compound; symmetry; system; functional; remark; total-energy difference E − E_Cmcm [meV atom⁻¹]
monoclinic Ag2S (disilver sulfide); P21/m, monoclinic; -; WC; doubtful: it includes the strain energy of another functional's geometry; 0.45
hexagonal SiO2 (silicon(IV) oxide); P6222, hexagonal; -; DFT (PBEsol); -; -2.80
tetragonal SrHfO3; I4/mcm; -; r2SCAN+rVV10; doubtful: it includes the strain energy of another functional's geometry; 0.88
BaCuO2; Pmma; -; DFT (PBEsol); doubtful; 89.20
cubic calcium titanium trioxide; Pm-3m, cubic; optimized from a Cmmm geometry; DFT (PBE); -; 53.07
NaCl-type stannous selenide; -; -; DFT (PBE); doubtful: it includes the strain energy of another functional's geometry; -12.05
rock-salt thallium monoiodide; -; -; r2SCAN+SOC; doubtful: it includes the strain energy of another functional's geometry; -1.99
rock-salt lead monoselenide; -; -; LAK; doubtful: it includes the strain energy of another functional's geometry; -47.44
hexagonal HfSi2 (hafnium disilicide); P6/mmm, hexagonal; -; optB88-vdW; doubtful: it includes the strain energy of another functional's geometry; 437.6
hexagonal CaSi (calcium monosilicide); P63/mmc, hexagonal; -; MACE-MPA-0 (machine-learned potential); -; 514.5
cubic InI (indium monoiodide); Fm-3m, cubic; -; SCAN; -; 38.24
ilmenite-type sodium metaniobate; -; -; r2SCAN meta-GGA; -; -5.35
NaOH; Pbcm; -; PBE+D3; -; -13.58
alpha-germanium(II) sulfide; -; -; LDA (VWN); doubtful: it includes the strain energy of another functional's geometry; -31.23
rock-salt SnTe; Fm-3m; -; SevenNet-l3i5 (machine-learned potential); doubtful: it includes the strain energy of another functional's geometry; -38.47